Calculated properties

compound & symmetry & theory & result & measured \\
\hline
Pb$_{2}$La$_{2}$O$_{7}$ & Fd$\bar{3}$m, cubic & HSE06 with spin-orbit coupling & excess of the least direct gap over the band gap by HSE06 with spin-orbit coupling 0.00 eV; narrowing of HSE06's band gap by spin-orbit coupling 0.04 eV & - \\
AuV$_{2}$S$_{4}$ & Imm2, orthorhombic & DFT (r2SCAN) & magnetic moment 0.0 μB per atom & - \\
Lu$_{3}$NS$_{3}$ & P6$_{3}$/m, hexagonal & DFT (r2SCAN) & volume 22 Å³ per atom & - \\
YCu2O4 & C2/c & DFT (r2SCAN) & largest atomic moment 0.57 μB; magnetisation 0.00 T; lead of parallel spins over the best other order -4 meV per magnetic atom & - \\
KSbSe$_{2}$ & C2/c, monoclinic & DFT (r2SCAN) & magnetic moment 0.0 μB per atom & - \\
Mn$_{2}$OCl$_{2}$ & Fdd2, orthorhombic & hybrid DFT (HSE06) & theoretical band gap 3.7 eV & - \\
ZrTaB$_{4}$ & P6/mmm, hexagonal & DFT (r2SCAN) & density 9.05 g/cm³; cohesive energy 7.29 eV/atom; states at Fermi level 0.21 per eV per atom & - \\
cobalt monosulfide & F$\bar{4}$3m, cubic & hybrid DFT (HSE06) & theoretical least direct gap 3.09 eV; density 3.92 g/cm³ & CoS (phase not stated): density 5.45 g/cm³ (described as amorphous powder) \\